Calculated properties

[PET-MAD-S 1.6 (machine-learned potential)] NiCu₂ [I4/mmm, #139], -0.8% biaxial strain in the (001) plane: strain-induced change in total energy = 0.709 meV/atom, average in-plane stress (σ_xx + σ_yy)/2 (tensile > 0) = -1.361 GPa
[r²SCAN] ordered LaTa₀.₅Nb₀.₅O₄ [C2, #5], -2.25% biaxial strain in the (100) plane: strain-induced change in total energy = 9.346 meV/atom, average in-plane stress (σ_xx + σ_yy)/2 (tensile > 0) = -4.838 GPa
[GGA-PBEsol] YInAlN3 [P3m1], -2% biaxial strain in the (0001) plane: strain-induced change in total energy = 13.29 meV/atom, average in-plane stress (σ_xx + σ_yy)/2 (tensile > 0) = -9.116 GPa
[PET-OMat-S+D3(BJ) (machine-learned potential)] ordered SnSe₁.₂₅S₀.₇₅ [Cm, #8], +1% uniaxial strain along [100], other dimensions held: strain-induced change in total energy = 0.607 meV/atom, uniaxial stress (+ tensile, − compressive) = 0.770 GPa
[PET-MAD-S 1.6 (machine-learned potential)] Sn₃Ge₂Si [Cm, #8], -3.6% uniaxial strain along [100], other dimensions held: strain-induced change in total energy = 11.41 meV/atom, uniaxial stress (+ tensile, − compressive) = -3.711 GPa
[GGA-PBEsol] ordered Ga₀.₅Al₀.₅N [P3m1, #156], -2% biaxial strain in the (0001) plane: strain-induced change in total energy = 13.06 meV/atom, average in-plane stress (σ_xx + σ_yy)/2 (tensile > 0) = -9.560 GPa
[SevenNet-0 (machine-learned potential)] In₂GaSbAs₂ [P3m1, #156], -1.6% uniaxial strain along [0001]: strain-induced change in total energy = 1.253 meV/atom, uniaxial stress (+ tensile, − compressive) = -0.832 GPa
[PET-OMat-S (machine-learned potential)] GaAlO3 [Cm], -0.75% biaxial strain in the (001) plane: strain-induced change in total energy = 1.270 meV/atom, average in-plane stress (σ_xx + σ_yy)/2 (tensile > 0) = -2.637 GPa
[RPBE] MgZnO2 [P3m1], -1% uniaxial strain along [1-100]: strain-induced change in total energy = 0.507 meV/atom, uniaxial stress (+ tensile, − compressive) = -1.200 GPa
[PET-OMat-S (machine-learned potential)] CsNbWO₆ [Imma, #74], +4.5% biaxial strain in the (100) plane: strain-induced change in total energy = 49.88 meV/atom, average in-plane stress (σ_xx + σ_yy)/2 (tensile > 0) = 10.30 GPa
[PBE+D3(BJ)] ordered VW₀.₅Mo₀.₅S₄ [Pmm2, #25], +1.5% biaxial strain in the (010) plane: strain-induced change in total energy = 5.412 meV/atom, average in-plane stress (σ_xx + σ_yy)/2 (tensile > 0) = 3.485 GPa
[r²SCAN] Ba4Zr3SnO12 [P4/mmm], +1% biaxial strain in the (001) plane: strain-induced change in total energy = 3.096 meV/atom, average in-plane stress (σ_xx + σ_yy)/2 (tensile > 0) = 3.306 GPa
[MACE-MPA-0 (machine-learned potential)] RuCo₁₁ [Pmm2, #25], -3% biaxial strain in the (001) plane, other dimensions held: strain-induced change in total energy = 34.87 meV/atom, average in-plane stress (σ_xx + σ_yy)/2 (tensile > 0) = -18.48 GPa
[MACE-MPA-0 (machine-learned potential)] barium aluminum tantalate [P4/mmm, #123], -1% biaxial strain in the (001) plane: strain-induced change in total energy = 2.371 meV/atom, average in-plane stress (σ_xx + σ_yy)/2 (tensile > 0) = -2.879 GPa
[GGA-PBE] rock salt zinc monoxide [Fm3̄m, #225], +4.5% biaxial strain in the (001) plane: strain-induced change in total energy = 17.91 meV/atom, average in-plane stress (σ_xx + σ_yy)/2 (tensile > 0) = 5.667 GPa
[RPBE] hafnium(IV) oxide [Pca2₁, #29], -1.2% biaxial strain in the (001) plane: strain-induced change in total energy = 4.536 meV/atom, average in-plane stress (σ_xx + σ_yy)/2 (tensile > 0) = -5.050 GPa
[GGA-PBEsol] ordered Ta₀.₂₅Nb₀.₇₅As₀.₂₅P₀.₇₅ [Pmm2, #25], -1.5% uniaxial strain along [100]: strain-induced change in total energy = 3.020 meV/atom, uniaxial stress (+ tensile, − compressive) = -3.832 GPa
[r²SCAN] ordered Ba₀.₅Sr₀.₅Hf₀.₅Zr₀.₅O₃ [Pmmm, #47], +1% uniaxial strain along [001], other dimensions held: strain-induced change in total energy = 1.336 meV/atom, uniaxial stress (+ tensile, − compressive) = 2.940 GPa
[MACE-MPA-0 (machine-learned potential)] CoPd2NiGe4 [Pm], -1% biaxial strain in the (001) plane: strain-induced change in total energy = 1.628 meV/atom, average in-plane stress (σ_xx + σ_yy)/2 (tensile > 0) = -1.753 GPa
[PET-OMAD-S (machine-learned potential)] ordered InP₀.₆As₀.₄ [Cm, #8], -2.4% uniaxial strain along [010]: strain-induced change in total energy = 3.806 meV/atom, uniaxial stress (+ tensile, − compressive) = -1.940 GPa
[PET-OMat-S (machine-learned potential)] Sr2TiTaO6 [P4/mmm], +3% shear strain between [110] and [001]: strain-induced change in total energy = 2.808 meV/atom, stress in shear = 2.309 GPa
[GFN1-xTB (tight binding)] γ-CuBr [F-43m], +2% biaxial strain in the (001) plane: strain-induced change in total energy = 2.104 meV/atom, average in-plane stress (σ_xx + σ_yy)/2 (tensile > 0) = 0.683 GPa
[CHGNet 0.3.0 (machine-learned potential)] Ba₂TiVS₆ [P3̄m1, #164], +1.5% biaxial strain in the (11-20) plane: strain-induced change in total energy = 1.873 meV/atom, average in-plane stress (σ_xx + σ_yy)/2 (tensile > 0) = 0.861 GPa
[r²SCAN] Sn2ZrTiO6 [Amm2], -0.75% biaxial strain in the (001) plane: strain-induced change in total energy = 1.457 meV/atom, average in-plane stress (σ_xx + σ_yy)/2 (tensile > 0) = -2.054 GPa
[PET-OMat-S (machine-learned potential)] ZrWMo2N4 [P-3m1], +2.4% biaxial strain in the (0001) plane, other dimensions held: strain-induced change in total energy = 23.45 meV/atom, average in-plane stress (σ_xx + σ_yy)/2 (tensile > 0) = 13.80 GPa
[CHGNet 0.3.0+D3(BJ) (machine-learned potential)] BiSb₃Te₆ [R3m, #160], -1.5% biaxial strain in the (0001) plane: strain-induced change in total energy = 0.669 meV/atom, average in-plane stress (σ_xx + σ_yy)/2 (tensile > 0) = -0.235 GPa
[SevenNet-0 (machine-learned potential)] Sr₂TiRuO₆ [I4/m, #87], +2.4% biaxial strain in the (001) plane: strain-induced change in total energy = 9.826 meV/atom, average in-plane stress (σ_xx + σ_yy)/2 (tensile > 0) = 5.178 GPa
[MACE-MPA-0 (machine-learned potential)] LaYRu₄Sb₄ [C2/m, #12], +1.5% uniaxial strain along [001]: strain-induced change in total energy = 1.423 meV/atom, uniaxial stress (+ tensile, − compressive) = 1.438 GPa
[PBE+D3] SrAg₂Si₂ [I4/mmm, #139], +2% biaxial strain in the (001) plane (remark: doubtful): strain-induced change in total energy = 5.229 meV/atom
[SCAN] cubic cadmium(II) telluride, +2.4% biaxial strain in the (001) plane, other dimensions held: strain-induced change in total energy = 10.12 meV/atom, average in-plane stress (σ_xx + σ_yy)/2 (tensile > 0) = 1.886 GPa
[GGA-PBE] Cd₂HgS₂Se [P3m1, #156], +0.8% biaxial strain in the (0001) plane: strain-induced change in total energy = 0.755 meV/atom, average in-plane stress (σ_xx + σ_yy)/2 (tensile > 0) = 0.661 GPa
[GGA-PBE] ordered Sn₀.₅Ge₀.₅Se [R3̄m, #166], -0.75% uniaxial strain along [1-100]: strain-induced change in total energy = 0.316 meV/atom, uniaxial stress (+ tensile, − compressive) = -0.528 GPa